At the r2SCAN+rVV10 level, a free-standing (110) film of 4 cation layers cut from monoclinic (P21/c) HfO2 (bare) (remark: the same calculation in HSE06 missed its lab check; the k-mesh can miss a band edge) shows an ionization energy from the bulk VBM averaged over both surfaces of 6.24 eV. At the HSE06 on r2SCAN+rVV10 geometries level, a freestanding Hf0.5Zr0.5O2 membrane with (001) faces and 3 cation layers, derived from the polar oIII polymorph (Pca2_1) (spontaneous polarization along c, Hf/Zr/Hf/Zr plane sequence, 2 H2O/26 Å² adsorbed on each face, 1 H⁺/26 Å² shifted from the + face to the − face) (remark: not checked against measurements; sensitive to the arrangement of H; the k-mesh can miss a band edge) shows an ionization energy I at the face with positive polarization charge of 6.83 eV, an ionization energy (IE) at the face with negative polarization charge of 6.32 eV, a depth of the conduction band minimum below the vacuum level of the positive polar face of 1.18 eV, an electron affinity of the negative polar surface of 0.67 eV and a calculated E_g (counting any surface states) of 5.65 eV.